Calculated properties

Task: estimate the r2SCAN with HSE06 band edges result for a S-on-N antisite (SN) in Hf2N2S (space group Immm).
Answer: (3-/2-) charge transition level above the VBM 3.07 eV and (3-/2-) charge transition level below the CBM 0.13 eV

Q: What does DFT-HSE06 give for a H interstitial defect (H_i) in SrSeO3 (space group P2_1/c)?
A: The (-/+) charge transition level above the VBM is 3.35 eV and the (-/+) charge transition level below the CBM is 2.53 eV.

Q: What does DFT-HSE06 give for Sn at the Bi position (SnBi) in BiBO3 (space group P2_1/c)?
A: The (-/+) charge transition level above the VBM is 2.17 eV and the (-/+) charge transition level below the CBM is 2.26 eV.

Q: What does DFT-HSE06 give for an Al-on-Y antisite (AlY) in YAlO3 perovskite (remark: further charges may be stable)?
A: The (0/2+) charge transition level above the VBM is 0.85 eV, the (0/2+) charge transition level below the CBM is 6.58 eV, the (2-/0) charge transition level above the VBM is 6.11 eV and the (2-/0) charge transition level below the CBM is 1.32 eV.